Formula & Space group & Functional & Lightness (L*) & CIELAB red-green coordinate a* & b* coordinate in CIELAB colour space & CIELAB chroma \\
\hline
Pd$_{8}$Sn$_{2}$B & #71 & r2SCAN meta-GGA & 79 & 0.00 & 3 & 3 \\
Mg$_{2}$BiN & #166 & r2SCAN meta-GGA & 65 & 26 & -9 & 28 \\
La$_{3}$GaI$_{3}$ & #214 & r2SCAN+rVV10 & 58 & 2 & 4 & 4 \\
Zr$_{4}$Au$_{3}$In & #123 & r2SCAN meta-GGA & 72 & 2 & 0.00 & 2 \\
MgIrP & P21/c & r2SCAN meta-GGA & 72 & 2 & 1 & 2 \\
Y$_{4}$SiAs$_{2}$Se & #119 & r2SCAN meta-GGA & 66 & 0.00 & 1 & 1 \\
TaNb$_{14}$Sb & #123 & r2SCAN meta-GGA & 79 & 4 & 1 & 4 \\
CaInBi2 & P4/mmm & r2SCAN+rVV10 & 88 & 1 & 5 & 5 \\
FrInPb & #129 & r2SCAN meta-GGA & 74 & -1 & 0.00 & 1 \\
MoRu$_{7}$ & #187 & r2SCAN meta-GGA & 86 & -1 & -1 & 1 \\
HfZr$_{2}$Si$_{2}$ & #127 & r2SCAN meta-GGA & 75 & 0.00 & 6 & 6 \\
SrPtAs & #109 & r2SCAN meta-GGA & 71 & -3 & 9 & 9 \\
NaGaGeTe$_{3}$ & #63 & r2SCAN+rVV10 & 73 & -2 & 2 & 3 \\
cubic antiperovskite Ca3AuN & - & r2SCAN meta-GGA & 45 & 15 & -25 & 29 \\
TiMoC$_{2}$ & #166 & r2SCAN meta-GGA & 71 & 6 & -5 & 8 \\
WNi2Ir2 & C2/m & r2SCAN meta-GGA & 82 & 2 & -1 & 2 \\
Y$_{3}$Ir$_{2}$Ga$_{7}$ & #65 & r2SCAN meta-GGA & 81 & -2 & 9 & 9 \\
BaIr2AsP & I4mm & r2SCAN meta-GGA & 68 & 3 & 4 & 5 \\
MgNiIn4 & I4/mcm & r2SCAN meta-GGA & 88 & 0.00 & -1 & 1 \\
TmTe$_{3}$ & #63 & r2SCAN+rVV10 & 76 & 9 & 28 & 29 \\
Sr$_{5}$Pd$_{2}$Ga & #140 & r2SCAN meta-GGA & 78 & -1 & 1 & 2 \\
La5BiS4 & I4/mmm & r2SCAN+rVV10 & 54 & -5 & -1 & 5 \\
Ti4Mn3Co & P4/mmm & r2SCAN meta-GGA & 77 & 1 & -2 & 2 \\
PrBi & Fm-3m & r2SCAN+rVV10 & 69 & 0.00 & -1 & 1 \\